Calculated properties

| compound | symmetry | functional | net magnetic moment [μB per atom] |
|---|---|---|---|
| AgCu3F12K4 | No. 229 | r2SCAN | 0.00 |
| Ba4In3 | R-3m | r2SCAN | 0.14 |
| S4V2Zn | No. 46 | r2SCAN | 0.57 |
| Sr2Co2CP2 | C2/m | r2SCAN | 0.00 |
| F8RbRuTl2 | No. 10 | r2SCAN | 0.00 |
| CdCr4MnS8 | No. 216 | r2SCAN | 0.50 |
| FePd2Pt2 | I4/mmm | r2SCAN | 0.00 |
| Rb2Cu(H2P2O7)2·2H2O | No. 2 | r2SCAN | 0.03 |
| CuMnSe2 | No. 1 | r2SCAN | 1.00 |
| MoO6Sr2Ti | No. 14 | r²SCAN+U | 0.00 |
| rock salt PuTe | - | r²SCAN+rVV10 | 0.00 |
| BMn2Pd6 | No. 123 | r2SCAN | 1.04 |
| CsCu3MnSe4 | P21/m | r2SCAN | 0.33 |
| Ga4La3Ni4 | No. 217 | r2SCAN | 0.11 |
| Ba2InHfO6 | Fm-3m | r2SCAN | 0.10 |
| wurtzite-stannite Cu2MnSe4Si | - | r2SCAN | 0.00 |